Computed values

Formula; Space group; System; Method; Remark; Result
Ir3Co; No. 221; -; DFT (r2SCAN); doubtful: a missing or small moment may come from starting with too little spin, or none; "lowest zone-center optical phonon frequency (negative if imaginary) 113.4 cm^-1; EPC constant λ 0.557; conduction-electron mean free path at 300 K 4.658 nm"
ZnAl2HfO6; R3; -; DFT (r2SCAN); -; "lowest zone-center optical phonon frequency (negative if imaginary) 132.2 cm^-1; ⟨ε_∞⟩ 3.827; long-wavelength index of refraction (isotropic average) 1.956; birefringence Δn (n_e − n_o) -0.063"
BaCaCdSb2; Cmc21; -; DFT (r2SCAN); -; "lowest zone-center optical phonon frequency (negative if imaginary) 51.21 cm^-1; average κ_L at 300 K 1.516 W/m-K; mean κ_lat of the monoisotopic crystal at T = 300 K 1.527 W/m-K"
Cu2HgSnS4; I-42m; +1.5% biaxial strain in the (001) plane; BEEF-vdW; -; lowest zone-center optical phonon frequency (negative if imaginary) 41.72 cm^-1
GaAlS3; No. 9; -; DFT-PBEsol; -; "lowest zone-center optical phonon frequency (negative if imaginary) 72.76 cm^-1; ⟨ε_∞⟩ 5.676; long-wavelength index of refraction (isotropic average) 2.382"
InB3N4; No. 115; -; GFN1-xTB (tight binding); -; lowest zone-center optical phonon frequency (negative if imaginary) 131.9 cm^-1
Ca2Fe2OS2F2; I4/mmm; -; PET-OMat-S (machine-learned potential); -; lowest zone-center optical phonon frequency (negative if imaginary) 23.84 cm^-1
CaCuAl; No. 189; -; PET-OMat-S (machine-learned potential); -; lowest zone-center optical phonon frequency (negative if imaginary) 89.54 cm^-1
OsTlOCl4; C2/m; +3% biaxial strain in the (100) plane, other dimensions held; r2SCAN+rVV10; -; lowest zone-center optical phonon frequency (negative if imaginary) 36.75 cm^-1
BaLa2Fe; No. 160; -; DFT-PBEsol; -; lowest zone-center optical phonon frequency (negative if imaginary) -88.23 cm^-1
ZnCd3S2Te2; Cm; -; DFT-PBEsol; -; lowest zone-center optical phonon frequency (negative if imaginary) 29.06 cm^-1
HgAl2Se2Te2; C2; -; DFT-PBEsol; -; lowest zone-center optical phonon frequency (negative if imaginary) 38.99 cm^-1